{"compound": "Ag1 B1 Cu1 Ga1 O4", "space_group": "I-4, #82", "method": "r2SCAN meta-GGA", "DOS near E_F (about ±0.4 eV) [states/eV per atom]": 0.414, "highest Gamma-point phonon wavenumber of the calculated cell [cm-1]": 862.7}
{"compound": "S6 Se1 Sn4 Te1", "space_group": "Pm, #6", "method": "SCAN+rVV10", "DOS near E_F (about ±0.4 eV) [states/eV per atom]": 0.096}
{"compound": "Mo3 Ni1", "space_group": "Pm-3n, #223", "method": "DFT (PBEsol)", "DOS near E_F (about ±0.4 eV) [states/eV per atom]": 1.072, "isotropic shear modulus μ (Hill approximation) [GPa]": 115.9, "VRH-averaged elastic modulus E [GPa]": 304.3, "C11 [GPa]": 511.6, "C12 [GPa]": 150.1, "C44 [GPa]": 85.42}
{"compound": "Hf3ZrSi2", "space_group": "Fmm2", "method": "SCAN", "DOS near E_F (about ±0.4 eV) [states/eV per atom]": 0.425}
{"compound": "Ni2 O7 Pb1 Sn2", "space_group": "I4/mmm, #139", "system": "with the lattice vectors of BaNi2Sn2O7", "method": "optPBE-vdW", "DOS near E_F (about ±0.4 eV) [states/eV per atom]": 0.110, "spin polarisation in the vicinity of the Fermi level [%]": 6.80, "maximum site-projected spin moment [μB]": 1.561}
{"compound": "N3 Nb1 Ti1 Zr1", "space_group": "P6322, #182", "method": "MS-B86bl", "DOS near E_F (about ±0.4 eV) [states/eV per atom]": 0.523}
{"compound": "Au2 Cu1 Nb3 Zn6", "space_group": "Cmmm, #65", "system": "uniaxially strained by -3.6% along [010]", "method": "vdW-DF2", "DOS near E_F (about ±0.4 eV) [states/eV per atom]": 0.470, "axial stress under uniaxial loading (tensile positive) [GPa]": -1.644}
{"compound": "Ge1 Si7 W4", "space_group": "Imm2, #44", "method": "r2SCAN meta-GGA", "DOS near E_F (about ±0.4 eV) [states/eV per atom]": 0.112, "highest Gamma-point phonon wavenumber of the calculated cell [cm-1]": 442.0, "ΔH_mix relative to WSi2 (I4/mmm) and WGe2 (I4/mmm) [meV atom⁻¹]": 10.99}